When Sr2F2ClBr (P4mm, tetragonal) (on the lattice of Ba2F2ClBr) is calculated with HSE06, the calculated band gap is 6.05 eV.

When AgCuBi (I4mm) (on the lattice of AgCuIn) is calculated with r2SCAN (remark: doubtful: it relaxed to a cell whose proportions differ from the given one's by over 8%; without LO-TO splitting), the top optical phonon is 184 cm⁻¹.

When Ba2CaPb3S6 (C2/m) is calculated with r2SCAN, the density is 5.510 g/cm³, the mean distance to the nearest neighbour is 2.947 Å, the lattice constant a is 7.493 Å, the lattice constant b is 12.97 Å, the lattice constant c is 7.428 Å and the β of the conventional cell is 109.6 °.

We ran r2SCAN+D4 on Al3P2Bi (P-4m2, tetragonal) and found that its hole mass (harmonic mean over directions) is 0.303 m_e.

When MoGeP (P4/nmm, tetragonal) is calculated with HSE06, the volume is 14.8 Å³ per atom.

When bromellite (BeO) (-2% biaxial strain in the (10-10) plane) is calculated with WC, the calculated smallest direct gap is 7.809 eV. Measurements on unstrained BeO (P63mc) find a band gap of 10.59 eV (ground-state structure, not zinc-blende; at Γ).

We ran HSE06 on GeSi6C (P3m1) (+1% biaxial strain in the (0001) plane) (remark: without LO-TO splitting) and found that its top optical phonon is 658 cm⁻¹.

When VSn2I6 (C2/m) is calculated with rVV10, the volume is 38.8 Å³ per atom.

We ran HSEsol on YPtAl (P-62m) (remark: doubtful: the average over energy may be far from the value at the Fermi level itself, and can even change the other way) and found that its density of states within about 0.2 eV of the Fermi level is 0.478 states/eV per atom.

We ran PBEsol on HfSiC2 (P63mc, hexagonal) and found that its bulk modulus is 174 GPa.

We ran HSE06 on YZrSb (P4/nmm, tetragonal) and found that its volume is 25.3 Å³ per atom.

When NaAlH4 (Cmcm, orthorhombic) (on the lattice of NaGaH4) is calculated with DD-RSH-CAM, the calculated band gap is 7.96 eV.

We ran r2SCAN+D3(BJ) on Cd2SnS2Te (P3m1, trigonal) and found that its mean electron mass is 0.29 electron masses.

We ran HSE06 on Mg3HgS4 (Cmmm) (+3.6% shear strain between [100] and [010]) and found that its calculated band gap is 1.14 eV.

When Nb2VMoC4 (R3m) is calculated with SevenNet-l3i5 (machine-learned potential), the lowest optical phonon at the zone centre (negative if imaginary) is -26.70 cm⁻¹.

When HgZn3S2Se2 (P3m1) is calculated with r2SCAN (remark: doubtful), the mean lattice thermal conductivity at 300 K is 2.558 W/(m K), the lattice thermal conductivity along the c axis at 300 K is 1.310 W/(m K) and the mean lattice thermal conductivity at 300 K with a single isotope of each element is 2.624 W/(m K).